DFT results

Task: estimate the r²SCAN+U+rVV10, without spin-orbit coupling, averaged at 300 K, over all directions result for NiY2BaO5 in Immm, No. 71.
Answer: avg. mh* 1.59 m_0

Task: estimate the r2SCAN result for Ni7Ga3 in C2/m (remark: the magnetic order is undecided).
Answer: max. atomic moment 0.25 μB, saturation magnetisation μ_0M_s 0.00 T, magnitude of the spin polarization at the Fermi level 0.00 % and E(lowest non-FM order) − E(FM) -3 meV per magnetic atom

Task: estimate the r²SCAN+rVV10 result for a BiNiYb(331) slab in F-43m, No. 216.
Answer: surface energy 1.3 J m-2

Q: What does the study of doping limits (r²SCAN+rVV10, against HSE06's band edges) give for Ga2Mg2Se4S in P-3m1, No. 164?
A: The n-type doping limit below the CBM is 0.21 eV and the p-type doping limit relative to the valence band maximum is 0.05 eV.

Task: estimate the r²SCAN+rVV10 result for GaInZnSe4 in I-4, No. 82.
Answer: bulk elastic modulus 42 GPa

Q: What does HSE06 give for Zn4KAs2P in R-3m, No. 166?
A: The calculated smallest direct gap is 0.54 eV.

Task: estimate the HSE06 with spin-orbit coupling where it matters, at 300 K result for YZnAsO in P4/nmm.
Answer: hole density-of-states effective mass (HSE06) 0.70 m_0

Task: estimate the r2SCAN result for CaMnFeGe2 in P4/nmm.
Answer: max. atomic moment 3.65 μB, saturation magnetisation μ_0M_s 0.00 T, magnitude of the spin polarization at the Fermi level 0.00 % and E(lowest non-FM order) − E(FM) -109 meV per magnetic atom